DFT results

1. Cu_i in amorphous W₂C, relaxed from the largest voids, mean over sites: DFT (r2SCAN) (remark: a learned potential made the glass) Bader charge of Cu at rest -0.19 e, volume of the Bader basin of Cu at its resting site 10.9 Å³, Cu magmom, relaxed site 0.0 μB, nearest-neighbour distance from Cu at its equilibrium position 2.06 angstrom